Simulation summary

Within r2SCAN+rVV10, C13H17N7O in P-1 is found to have a distance to the next valence band of 0.01 eV.
Hg3Te2Cl2 in I213 was studied in r2SCAN+rVV10, where its distance to the next valence band equals 0.01 eV.
Within r2SCAN+rVV10, Cs3NaCu2Cl6 in P-3m1 is found to have a distance to the next valence band of 0.00 eV.
Ti2ON2 in P1 was studied in r²SCAN, where its distance to the next valence band equals 0.07 eV.
CuScSnSe3 in Pnma was studied in r²SCAN, where its distance to the next valence band equals 0.00 eV.
Within r2SCAN+rVV10, Nb3SCl7 in P3m1 is found to have a distance to the next valence band of 0.00 eV.
Within r2SCAN+rVV10, C11H12ClN in P21 is found to have a distance to the next valence band of 0.06 eV.
C7H5Br2NS in P21/c was studied in r2SCAN+rVV10, where its distance to the next valence band equals 0.00 eV.
K2SrNb6Cl18 in R-3 was studied in r²SCAN, where its distance to the next valence band equals 0.90 eV.
Ba2(BO3)I in P-3m1 was studied in r²SCAN, where its distance to the next valence band equals 0.18 eV.
Within r2SCAN+rVV10, LaCuTeS in R-3m is found to have a distance to the next valence band of 0.00 eV.
Ca8AsP3Br4 in R-3m was studied in r2SCAN+rVV10, where its distance to the next valence band equals 0.00 eV.
Within r2SCAN+rVV10, C18H12Br2S4 in P21/c is found to have a distance to the next valence band of 0.00 eV.
Within r2SCAN+rVV10, C20H20I3N4O2Re in P-1 is found to have a distance to the next valence band of 0.41 eV.
Within r²SCAN, SrCaYBiO6 in P-4n2 is found to have a distance to the next valence band of 0.00 eV.
TlBiSe2 in R-3m was studied in r2SCAN+rVV10, where its distance to the next valence band equals 1.45 eV.
Within r²SCAN, beta-AgVO3 in Cm is found to have a distance to the next valence band of 0.08 eV.
C10H10AuClN2S2 in C2/c was studied in r2SCAN+rVV10, where its distance to the next valence band equals 0.00 eV.
Cd4SeS3 in R3m was studied in r2SCAN+rVV10, where its distance to the next valence band equals 0.00 eV.
beta-ZrNI was studied in r2SCAN+rVV10, where its distance to the next valence band equals 0.00 eV.
Within r²SCAN, YSc2N3 in P-3m1 is found to have a distance to the next valence band of 0.01 eV.
BaLaGa3O7 in Cmm2 was studied in r²SCAN, where its distance to the next valence band equals 0.00 eV.
Within r²SCAN, CaIn2SnO6 in R3 is found to have a distance to the next valence band of 0.01 eV.
Within r²SCAN, SrCrO4 in I41/amd is found to have a distance to the next valence band of 0.01 eV.